Computed values

K3LuBr6 in C2/m
functional: r2SCAN meta-GGA
mean distance from the Lu site to its 6 nearest neighbours: 2.745 Å

LuWN3 in P21/m
functional: r2SCAN meta-GGA
mean distance from the Lu site to its 6 nearest neighbours: 2.324 Å

Lu2Hf2O7 in C2/m
functional: HSE06 hybrid DFT
mean distance from the Lu site to its 6 nearest neighbours: 2.253 Å

LuInF4 in C2/c
functional: r2SCAN meta-GGA
mean distance from the Lu site to its 6 nearest neighbours: 2.140 Å